Calculated properties

We ran HSE06 hybrid DFT on a gallium–titanium defect pair (Ga_Mg–Ti_Mg) in magnesium oxide (charge 0, spin 1/2, about C2v symmetry, nucleus: Mg with 6 O at 2.01 to 2.12 Å, 5.0 Å from the atom with the most spin, mean of 2 alike) (remark: this charge is never the stable one; the isotropic part lacks core polarization) and found that its isotropic HFCC of magnesium-25 is 0.88 MHz and its anisotropic ²⁵Mg hyperfine coupling constant b (A∥ = a + 2b) is -0.04 MHz.
When Mg on Si's site in 3C-SiC in F-43m (3C polytype, charge 0, spin 1, about C3v symmetry, nucleus: Mg with 4 C at 2.04 to 2.14 Å, part of the defect, 2.13 Å from the atom with the most spin) is calculated with HSE06 hybrid DFT (remark: the isotropic part lacks core polarization), the isotropic HFCC of magnesium-25 is 10.5 MHz and the anisotropic ²⁵Mg hyperfine coupling constant b (A∥ = a + 2b) is 1.90 MHz.